r2SCAN+rVV10 gives ThSnTe (P4/nmm) a formation energy of -1.16 eV per atom.
a calculation of effective masses (r2SCAN on HSE06's structure, without spin-orbit coupling) predicts that Li2SnO3 (C2/c) has a mean hole mass of 1.98 mₑ, a density-of-states mass of the electrons of 0.40 mₑ, an electron mass in the lightest direction of 0.36 mₑ, an electron mass in the heaviest direction of 0.45 mₑ, an electrons' distance to the next band at their edge of 3.99 eV and a density-of-states mass of the holes of 3.14 mₑ.